[r²SCAN] cubic antiperovskite Ca3SnO: calculated band gap = 0.14 eV
[r²SCAN] Sc3C2 (space group C2/m), (11-2) face: work function = 3.33 eV
[r²SCAN] Hf4Hg3PbN2 (space group P-3m1): volume = 18.1 Å³/atom
[r2SCAN+rVV10] AgInSeS (space group C2): calculated least direct gap = 0.67 eV
[r²SCAN] CaY8PtTe8 (space group R-3), (2-1-16) face: adsorption energy of whole H2 in r2SCAN = -0.22 eV
[GGA-PBEsol] Li6WO6 (space group R-3): magnetic moment = 0.00 μB/atom
[LDA] Li7Hf14N18 (space group C2/m), compare: mixture: volume in LDA = 10.40 Å³ per atom, formation energy in LDA = -1.839 eV per atom
[r2SCAN+D4] Sb2Se3 (space group P-3c1): density = 5.61 g/cm³, energy above competing phases = 29 meV/atom [lab value: Sb2Se3 (Pnma): density 5.81 g/cm³ (300 K)]
[r²SCAN] Fe2Pt5 (space group C2/c): density = 17.59 g/cm³, energy above competing phases = 66 meV/atom, cohesive energy = 5.63 eV/atom, states at Fermi level = 0.68 per eV per atom
[r²SCAN] SrW2O7 (space group P-1): shear modulus = 39 GPa, Young's modulus = 98 GPa
[r²SCAN] BaTi(PO4)2 (space group C2/m): bulk modulus = 70 GPa
[r²SCAN] NaCa3CoO6 (space group C2/c): volume = 12.1 Å³/atom
[r2SCAN+rVV10] InAl2Sb3 (space group Imm2): calculated band gap = 1.00 eV
[HSE] hexagonal YInO3 (space group P6_3cm): formation energy = -2.67 eV/atom
[r²SCAN] NaCo2ThN2 (space group P-4m2): magnetic moment = 0.00 μB/atom
[r2SCAN+rVV10] CdSc2S4 thiospinel, (100) face: surface energy = 0.83 J/m2
[r²SCAN] Al2CS (space group Pna21), (110) surface (remark: may be polar): surface energy = 1.44 J/m2
[r2SCAN+rVV10] SrCaNCl (space group P2_1/m): shear modulus = 37 GPa, Young's modulus = 93 GPa
[r²SCAN] HgCdSi2As4 (space group I-4): density = 5.79 g/cm³, energy above competing phases = 19 meV/atom, cohesive energy = 2.91 eV/atom
[r2SCAN+rVV10] VIn15P16 (space group I-43m): shear modulus = 33 GPa, Young's modulus = 85 GPa
[r²SCAN] PbO (space group P4/ncc): magnetic moment = 0.00 μB/atom
[r²SCAN] Si2BP (space group I-42d), (101) face (remark: may be polar): surface energy = 1.73 J/m2
[r2SCAN+U] NaMn2FeO6 (space group Pnma): density = 4.67 g/cm³, energy above competing phases = 1 meV/atom
[the study of a defect (r2SCAN+rVV10, against HSE06's band edges)] TaI2Cl2 (space group Immm), interstitial hydrogen (H(i)): formation energy of interstitial H⁺ at the valence-band top = 0.61 eV, defect's formation energy in mid-gap, under the growth that favours it = 1.61 eV